NaBiNb2S4 in R-3m; r2SCAN+rVV10; magnetization M 0.00 Bohr magnetons per atom
HgAsO3 in P-31m, start: HSE06; G0W0 from HSE06 with spin-orbit coupling; calculated bandgap 3.74 eV
alpha-lithium nitride; the Wannier-Mott model (on r2SCAN's masses and permittivity); exciton radius in the hydrogenic Wannier-Mott model 11.1 Å; E_b (Wannier-Mott) 0.126 eV
Co2Pd2Be3Al in P4/mmm; r²SCAN; magnetization M 0.00 Bohr magnetons per atom
AgInTe2 (silver indium telluride) in P-4m2; HSE; calculated smallest direct gap 0.68 eV; calculated density 5.81 g cm⁻³; decomposition energy (negative if stable) 11 meV/atom [lab value: AgInTe2 (I-42d): smallest direct gap 1.12 eV (300 K, absorption); AgInTe2 (chalcopyrite, I-42d): density 6.12 g/cm³ (X-ray)]
KAg3Se2 in C2/m; HSE06 with spin-orbit coupling; E_g,dir − E_g (HSE06+SOC) 0.04 eV; decrease in the HSE06 bandgap on including SOC 0.01 eV
LuTc4P2 in Cmmm; GGA-PBEsol; ratio of the resistivity along the least conductive direction to that along the most conductive 4.88; smallest principal value of the phonon-limited resistivity tensor at 300 K 15.45 μΩ cm; resistivity of a square wire of width 8 nm at 300 K 26.8 μΩ cm; Drude scattering time τ at 300 K 16.8 fs; Drude plasma frequency ω_p from PBEsol 3.45 eV; resistivity due to phonon scattering at 77 K, calculated with Ziman's formula 2.80 μΩ cm
LiSeH in Cc; G0W0 from r2SCAN (with r2SCAN's spin-orbit coupling added); calculated minimum direct band gap (G0W0+SOC) 5.27 eV; calculated offset of the smallest direct gap above the band gap in G0W0 with SOC 0.00 eV
CaHfO3 (calcium hafnate) in R3c; r²SCAN; calculated density 6.81 g cm⁻³; decomposition energy (negative if stable) 16 meV/atom; cohesive energy per atom 7.03 eV per atom
LiMgIrGe in F-43m, wavelength: 532, thickness: 10; PBEsol, for the best-conducting or the mean polarisation (remark: above a zero of ε1 at 1.98 eV that is too damped to count); E_pl of the lowest plasmon mode (best-conducting or average polarization) 18.18 eV
lithium tungstate-IV; r²SCAN; highest zone-centre vibrational wavenumber excluding the longitudinal-optical (LO) shift 897 cm^-1; Raman shift of the strongest line from 700 to 1400 cm⁻¹ 897 cm^-1; Raman scattering efficiency of the strongest peak in the 700–1400 cm⁻¹ range 361.6 10⁻⁹ per cm and steradian; combined scattering efficiency of all Raman peaks from 700 to 1400 cm⁻¹ (longitudinal optical phonons omitted) 406.1 10⁻⁹ per cm and steradian; fraction of the full spectrum's integrated Raman intensity due to the strongest line from 700 to 1400 cm⁻¹ 33 %
Ca4SmO(BO3)3 (SmCOB) in Cm; r²SCAN (remark: without LO-TO splitting); highest Γ-point phonon frequency 1349 cm^-1